When perovskite-type SrTiO3 (film orientation: (001), biaxial strain: 0%, space group: P1, axes: pseudocubic with a ≤ b, single domain, temperature: 0 K, fixed strain) is calculated with DFT (LDA) (remark: the same calculation in r2SCAN+rVV10 missed its lab check; functionals disagree on how polar it is; the cell is polar, so this may be a frozen ferroelectric's response; its symmetry isn't settled; r2SCAN+rVV10 missed a lab check of how strain shifts anatase's soft mode; omits the quantum motion that keeps real SrTiO3 non-polar), the polarization induced by 1 MV/cm (normal to the film, in the softer sense) is 22.53 μC/cm² and the energy density stored at 1 MV/cm (normal to the film, in the softer sense) is 7.96 J/cm³.
When rutile TiO2 with 2 Al for Ti and 1 O vacancy in 16 formula units (lowest arrangement found, (100) film at +2% biaxial strain, space group P1, the ideal rutile cell's axes, single domain at 0 K and fixed strain) is calculated with DFT (PBEsol) (remark: the same calculation in r2SCAN+rVV10 missed its lab check; the rutile cell can't hold a distortion that may lower it; the cell is polar, so this may be a frozen ferroelectric's response; r2SCAN+rVV10 missed a lab check of how strain shifts anatase's soft mode; undoped rutile TiO2 comes out much too soft), the polarization induced by 1 MV/cm (normal to the film, in the softer sense) is 6.82 μC/cm² and the energy density stored at 1 MV/cm (normal to the film, in the softer sense) is 3.42 J/cm³.
We ran r²SCAN+rVV10 with PBEsol's Born charges and ε∞ on perovskite SrTiO3 with 1 Zr for Ti in 4 formula units ((111) film at 0% biaxial strain, space group P1, pseudocubic axes a ≤ b ≤ c, single domain at 0 K and fixed strain) (remark: this method missed its lab check; for one orientation of the dopants; seems to include a switch that may be irreversible; the cell is polar, so this may be a frozen ferroelectric's response; r2SCAN+rVV10 missed a lab check of how strain shifts anatase's soft mode; omits the quantum motion that keeps real SrTiO3 non-polar) and found that its polarization induced by 1 MV/cm (normal to the film, in the softer sense) is 22.59 μC/cm² and its energy density stored at 1 MV/cm (normal to the film, in the softer sense) is 5.03 J/cm³.
We ran DFT (PBEsol) on Al-doped rutile TiO2 with 2 Al replacing Ti and 1 O vacancy per 8 formula units (most stable configuration found, (001)-oriented film, +1% in-plane biaxial strain, Cm symmetry, axes of the ideal rutile cell, a ≤ b, monodomain, fixed strain, 0 K) (remark: the same calculation in r2SCAN+rVV10 missed its lab check; r2SCAN+rVV10 missed a lab check of how strain shifts anatase's soft mode; undoped rutile TiO2 comes out much too soft) and found that its polarization induced by 1 MV/cm (normal to the film, in the softer sense) is 7.44 μC/cm² and its energy density stored at 1 MV/cm (normal to the film, in the softer sense) is 3.70 J/cm³.